DFT results

At the HSE06 ΔSCF on r2SCAN+rVV10 geometries level, a Co atom (bonded to 7 C) of intact adsorbed CoCp(CO)2 on surface-fluorinated (-111)-oriented monoclinic HfO2 (fluorine areal density 18.3 nm⁻²) (areal coverage of 0.76 per square nanometer) (remark: not checked against measurements; the surface is metastable, as it has a lower form; a bond of the surface opens; less sure for a transition metal in a compound) shows a ΔE_B(Co 2p3/2) w.r.t. Co bonded to 7 C in gas-phase CpCo(CO)2 of 0.43 eV.
At the HSE06 ΔSCF on r2SCAN+rVV10 geometries level, a Co atom (in CoHS; bonded to S, and to 2 O of the surface) of the adsorbed product of the step O-Co(C5H5)* + H2S → O-Co(SH)* + CpH (earlier: CoCp2 binds at O-H and loses Cp as CpH) on α-cristobalite SiO2(101) with 4.9 Q³ silanols/nm² (areal coverage of 0.61 per square nanometer) (remark: not checked against measurements; the product may have lower forms; less sure, as electrons probably drifted into a level that the hole pulls down; about the mean of a spin-split line; functionals disagree widely; less sure for a transition metal in a compound) shows a ΔE_B(Co 2p3/2) w.r.t. Co bonded to 7 C in gas-phase CpCo(CO)2 of 1.48 eV.
At the PBEsol ΔSCF on r2SCAN+rVV10 geometries level, a surface Co atom (bonded to H and 9 Co, and to Si of the adsorbate; 0.1 Å above the adsorbate-free surface's top heavy atom; one of 4 alike) beside intact adsorbed Si2H6 on clean Co(0001) (areal coverage of 1.19 per square nanometer) (remark: its lab check passed, but had no case like this; partly dissociated, with a bond stretched by over 18%; at best metastable, as a reacted form is lower; about the mean of a spin-split line) shows a Co 2p3/2 core-level shift with respect to the substrate line of 0.02 eV.
According to RPBE ΔSCF on r2SCAN+rVV10 geometries, a surface Co atom (bonded to 7 Si, and to Cl of the adsorbate; 0.4 Å below the adsorbate-free surface's top heavy atom) beside intact adsorbed MoOCl4 on CoSi2(111) without adsorbates, its outer trilayer consisting of one Co plane between two Si planes (areal coverage of 0.91 per square nanometer) (remark: its lab check passed, but had no case like this; partly dissociated, with a bond stretched by over 18%; at best metastable, as a reacted form is lower) has a Co 2p3/2 core-level shift with respect to the substrate line of -0.28 eV.
At the PBEsol ΔSCF on r2SCAN+rVV10 geometries level, a Co atom (bonded to 7 C) of intact adsorbed CoCp(CO)2 on (-111)-oriented monoclinic ZrO2 after surface hydroxylation (4.5 × 10¹⁴ OH/cm² in bridging sites) (areal coverage of 0.75 per square nanometer) (remark: not checked against measurements; less sure for a transition metal in a compound) shows a ΔE_B(Co 2p3/2) w.r.t. Co bonded to 7 C in gas-phase CpCo(CO)2 of -0.39 eV.
According to PBEsol ΔSCF on r2SCAN+rVV10 geometries, a Co atom (in C11H10Co2O5; bonded to 4 C, and to 3 Al of the surface) of the adsorbed product of the step CCTBA → CO* + C11H10Co2O5* (CCTBA dissociates at its Co-C bond) on bare Al(111) (coverage 0.91 per nm²) (remark: not checked against measurements; the product may have lower forms; less sure for a transition metal in a compound) has a core-level Co 2p3/2 binding-energy shift (relative to Co bonded to 5 C and Co in gaseous CCTBA, after adding the adsorbate-free surface's work function) of -3.04 eV.